Simulation summary

crystal; symmetry; method; formation energy [eV atom⁻¹]
LiCuZnAl; F-43m; r2SCAN; -0.22
Sr₃WO₆; #148; r2SCANh; -2.95
BaAcSiO₃N; #62; SCAN; -2.88
PbHg₆Al₈Te₂₀; #82; r2SCAN+rVV10; -0.38